{"compound": "Y2ScInS6", "space_group": "R3", "system": "In on the Y site (In_Y), 3a position with (x, y, z) = (0, 0, 0.5)", "method": "r2SCAN with HSE06 band edges", "(2+/0) transition level above the valence band [eV]": 0.38, "(2+/0) transition level below the conduction band [eV]": 2.27}
{"compound": "RbThSe2F", "space_group": "P21/m", "system": "F migration by the vacancy mechanism, charge: -1, path: the easiest", "method": "HSE06 on a learned potential's paths", "migration barrier [eV]": 0.95}
{"compound": "anti-CdCl2-type Cs2O", "system": "Cl on the O site (Cl_O)", "method": "r2SCAN+rVV10 with HSE06 band edges", "(+/0) donor level above the valence band [eV]": 2.21, "(+/0) donor level below the conduction band [eV]": 0.05}
{"compound": "Sc11Nb3O24", "space_group": "P1", "system": "Mg on the Sc site (Mg_Sc), 1a position with (x, y, z) = (0.02, 0.8, 0.68)", "method": "r2SCAN with HSE06 band edges", "photoluminescence linewidth at room temperature for recombination of a conduction-band electron with the defect in charge state 0 [eV]": 0.69}
{"compound": "ZnAlON", "space_group": "Pmc21", "system": "neutral Al vacancy, Al-rich", "method": "r2SCAN", "ΔE_f without atomic relaxation [eV]": 11.05, "change in net magnetic moment [Bohr magnetons]": 1}
{"compound": "Sr2P4O12·6H2O (100)", "space_group": "P-1", "system": "outermost layer OH2 (out of PO3H2), subsurface Sr, O, 2 O, PO2 (out of PO3H2) and H, from the bulk band edges", "method": "r2SCAN", "valence band maximum below the vacuum level [eV]": 7.24}
{"compound": "Ba3(VO)2(PO4)4", "space_group": "P-1", "system": "La on the Ba site (La_Ba), 2i position, fractional coordinates 0.42, 0.79, 0.41", "method": "HSE06", "remark": "further charges may be stable", "(+/0) donor level above the valence band [eV]": 1.94, "(+/0) donor level below the conduction band [eV]": 1.28}
{"compound": "Hf3P2 (013)", "space_group": "Pnma", "system": "outermost layer P, subsurface P and 2 Hf", "method": "r2SCAN", "E_surf [J/m²]": 1.65}
{"compound": "BaIn2P2 (100)", "space_group": "P21/m", "system": "outermost layer In, subsurface P, from the bulk band edges", "method": "HSE06", "valence band maximum below the vacuum level [eV]": 4.65}
{"compound": "cubic Laves phase TmAl2 (110)", "system": "outermost layer TmAl, subsurface Al", "method": "r2SCAN", "work function Φ [eV]": 3.44}
{"compound": "AgC3N2H6S", "space_group": "P-1", "method": "r2SCAN+rVV10", "exfoliation energy [meV/Å²]": 18.6, "E_exfol/atom [meV atom⁻¹]": 29, "ionisation energy of the monolayer [eV]": 4.98, "monolayer EA [eV]": 1.51}
{"compound": "Sr5P8", "space_group": "C2/m", "system": "Ge on the P site (Ge_P), 4i site, fractional coordinates 0.45, 0, 0.34, growth regime where this defect forms most readily", "method": "r2SCAN+rVV10 with HSE06 band edges", "remark": "further charges may be stable", "formation energy in the +1 charge state with the Fermi level at the valence band maximum [eV]": 0.46, "formation energy in the -1 charge state with the Fermi level at the valence band maximum [eV]": 0.94}